First-principles data

## W at a Sc site of the [1-10] Σ3 (112) symmetric tilt grain boundary in ordered L1_2 Al3Sc, one impurity atom per 1.64 nm²
RPBE results
remark: not checked against measurements
segregation energy at the most stable site, relative to a substitutional site in bulk Al3Sc (negative = favorable segregation): -1.13 eV

## P replacing Al at the coincidence-site interface joining the (111) face of Al3Sc to the Si-terminated (111) face of 3C-SiC, interfacial solute density of one atom per 1.16 nm², 4:13 surface cells in coincidence at 13.9°, SiC side strained by 4.1% and 4.1%
RPBE results
remark: not checked against measurements; an idealized interface, with no sites tried inside the SiC
segregation energy at the most stable site, relative to a substitutional site in bulk Al3Sc (negative = favorable segregation): -0.96 eV